First-principles data

- MoH₂ adsorbate on a Mo/Si-terminated (110) slab of tetragonal MoSi₂: rev-vdW-DF2 shortest bond from adsorbate Mo to surface Si 2.31 Å, shortest bond from adsorbate Mo to surface Mo 2.77 Å, shortest bond from adsorbate H to surface Mo 1.88 Å, Mo-H bond length within the adsorbate 1.91 Å